DFT results

## Sc-doped wurtzite AlN with Sc on 41.7% of cation sites, (0001) film, -2% biaxial strain, Al28Sc20N48 SQS cell, homogeneous polarization switching via the h-BN-like structure
r2SCAN+rVV10 results
saddle-point volume per cation site: 20.84 Å^3
c/a ratio in the transition-state geometry: 1.413
calculated energy gap (at the transition state): 1.6 eV